r2SCAN on HSE06 geometries run on diamond cubic silicon (No. 227), Nb on a lattice site, charge 0, spin 1/2, about D2d symmetry, nucleus: Si with 4 Si at 2.35 to 2.36 Å, 3.84 Å from the atom with the most spin, mean of 4 alike (remark: the isotropic part lacks core polarization) finished: ²⁹Si isotropic hyperfine coupling constant = -1.42 MHz, ²⁹Si dipolar hyperfine coupling T (A∥ = a_iso + 2T) = 0.18 MHz
PBEsol on HSE06 geometries run on 4H-SiC (P63mc), Y on Si's site, 4H polytype, charge 0, spin 1/2, on the quasi-cubic site of Si, about Cs symmetry, nucleus: Si with 4 C at 1.87 to 1.89 Å, 4.46 Å from the atom with the most spin, mean of 2 alike (remark: rough, as it's sensitive to the k-mesh; the isotropic part lacks core polarization) finished: ²⁹Si isotropic hyperfine coupling constant = -0.45 MHz, ²⁹Si dipolar hyperfine coupling T (A∥ = a_iso + 2T) = -2.62 MHz